First-principles data

C8H8Br2CoN2S2 (C2/c) | r²SCAN+rVV10 and HSE06 | static dielectric constant 4.8
trigonal Zr₂HfSe₆ (P-3m1, trigonal) | r²SCAN and r²SCAN+rVV10 | static dielectric constant 36.2
triclinic potassium metaarsenate (P-1, triclinic) | r2SCAN meta-GGA | static dielectric constant 5.9
orthorhombic Ag₂CaGeS₄ (I222, orthorhombic) | r2SCAN meta-GGA | static dielectric constant 15.1